Simulation summary

Crystal  Space group  Method  Surface energy per unit area [J m-2]
tetragonal Al1 Sn2 Zr5 (112)  I4/mcm  r2SCAN  1.72